Within r2SCAN, LaAgOSe (P4/nmm, No. 129) is found to have a CBM effective mass of 0.29 m_e.

CsRb2BiF6 (R3, No. 146) was studied in PBEsol (remark: without LO-TO splitting), where its maximum zone-center phonon frequency (no LO-TO splitting) equals 416 cm-1.

SrPb2O2I2 (C2/m, No. 12) was studied in r²SCAN+rVV10, where its V/N equals 28.2 Å³/atom.

Within RS-DDH+SOC, CsTaOBrF3 (P1, No. 1) is found to have a calculated smallest direct gap of 5.592 eV.

WMo3Se8 (P-6m2, No. 187) (+0.75% uniaxial strain along [11-20]) was studied in GFN1-xTB (tight binding) (remark: doubtful: it relaxed to a cell whose proportions differ from the given one's by over 8%; without LO-TO splitting), where its maximum zone-center phonon frequency (no LO-TO splitting) equals 300 cm-1.

Within r2SCAN, Ca4As2BrI (R-3m) (on the lattice of Sr4As2BrI) is found to have a mean nearest-neighbour (NN) spacing of 3.150 angstrom and a mean distance between the Ca site and its first-shell neighbors of 3.168 angstrom.

Within PBEsol, Sc2S2Se (Immm, No. 71) is found to have an enthalpy of formation of -1.87 eV/atom.

CdHg4Se3Te2 (Cm) was studied in SG4, where its calculated energy band gap equals 0.00 eV.